Calculated properties

1. BeZn2SSe2 (space group Imm2): DFT-r2SCAN computed band gap Eg 2.65 eV
2. Y2CrFe (space group R3m), manganese substitutional on chromium, on 1 of 7 sublattice sites: MACE-MPA-0 (machine-learned potential) substitutional energy -0.52 eV
3. FeRh4Co (space group Pmmm), neutral rhodium-site vacancy (next to 4 Co and 8 Rh), 48-atom simulation cell: DFT-r2SCAN mean density of states in a window of roughly ±0.4 eV centred on EF 1.082 states/eV per atom, spin polarisation of the electronic states near the Fermi level -0.28 %, maximum spin magnetic moment on a single atom 3.304 μB
4. HfZrTaSe6 (space group R3): BEEF-vdW mean density of states in a window of roughly ±0.2 eV centred on EF 0.420 states/eV per atom
5. Ba2PN3 (space group P-1): DD-r2SCANH+SOC computed largest eigenvalue gap in the neighborhood of the Fermi level 3.499 eV, computed energy gap between occupied and unoccupied states 3.499 eV
6. Na2MoF6 (space group P-31m): DFT-HSE06 magnetization M 0.22 μ_B/atom
7. Ta3S2 (space group I4/mmm): r2SCAN+D3(BJ) length of lattice vector a 3.303 angstrom, cell parameter along the c axis 15.55 angstrom, ρ 11.88 g/cm³, mean NN distance 2.576 angstrom, mean bond length at the S site for 5-fold coordination 2.576 angstrom
8. Zr3NbTe8 (space group R-3m): rVV10 frequency of the lowest Γ-point optical mode (negative values denote imaginary frequencies) 47.66 cm^-1
9. Pb2CdSeTe2 (space group P-3m1), neutral antisite cadmium on the lead sublattice, 24-atom supercell, elemental reference states: DFT-r2SCAN defect formation enthalpy ΔHf 0.28 eV
10. Sc2IrBiO8 (space group Cmmm): DFT-PBEsol (remark: not the ground state; doubtful: the moment doesn't fit the electron count, so bands are partly filled on this k-mesh) mean density of states in a window of roughly ±0.4 eV centred on EF 0.264 states/eV per atom, spin polarisation of the electronic states near the Fermi level -15.73 %, maximum spin magnetic moment on a single atom 0.748 μB
11. Ta2CN (space group P-6m2), Ti substituting for Ta (site 1 of 4), 12.5% Ti: PBEsol+DMFT largest screened d-shell local moment in the paramagnetic phase 0.294 μB, max. instantaneous d moment 1.472 μB
12. (010)-oriented VW2GeSi5 surface (space group Fmm2), film 20.4 angstroms in thickness: optB86b-vdW (remark: doubtful: it includes the strain energy of another functional's geometry) γ_surf 2.66 J/m^2
13. Sr3As2 (space group Immm): r2SCAN+SOC (remark: doubtful: it includes the strain energy of another functional's geometry) enthalpy of formation -1.25 eV/atom [experimental value: Sr3As2 (phase not stated): formation enthalpy = -147.3 kcal/mol (298 K)]
14. Ta4V2C3 (space group P3m1): DFT (LDA) mean density of states in a window of roughly ±0.4 eV centred on EF 0.458 states/eV per atom
15. IrNiO4 (space group P2/c): DFT (LDA) magnetization M 0.03 μ_B/atom
16. Zr2Pd9Al (space group P4/mmm): DFT-HSE06 mean density of states in a window of roughly ±0.4 eV centred on EF 0.169 states/eV per atom
17. Nb14MoIn (space group P4/mmm), neutral Nb vacancy (site 5 of 5), 32-atom cell, from the pure elements: DFT-PBEsol defect formation enthalpy ΔHf 2.83 eV
18. Ag5Cu3 (space group R3m): EAM (force field) (remark: without LO-TO splitting) highest Γ-point phonon frequency 239 cm^-1
19. CdInAsS (space group R3m): DFT (LDA) computed band gap Eg 0.00 eV
20. Pd5CuSe8 (space group I-4m2), neutral Cu-on-Pd antisite (6-fold site), 28-atom cell: DFT-r2SCAN mean density of states in a window of roughly ±0.4 eV centred on EF 0.502 states/eV per atom
21. (100)-oriented Cd6SSe5 surface (space group Cmmm), film 8.4 angstroms in thickness: DFT-r2SCAN WF 5.25 eV
22. (10-10)-oriented LiTl2TiCl6 surface (space group P-3m1), film 17.8 angstroms in thickness: PET-OMat-S (machine-learned potential) γ_surf 0.05 J/m^2
23. Mg3MoN4 (space group Pmn21), arsenic substitutional on nitrogen (site 3 of 3), on 1 of 16 sublattice sites: DFT-r2SCAN length of lattice vector a 6.838 angstrom, lattice parameter b 5.911 angstrom, cell parameter along the c axis 5.289 angstrom, average distance from the dopant site to its 4 nearest neighbors 2.452 angstrom, volume change per atom 4.771 %
24. PdZrWSe6, antimony substitutional on selenium (site 4 of 6) in a sheet, on 1 of 18 sublattice sites: DFT (LDA) (remark: doubtful) WF 5.58 eV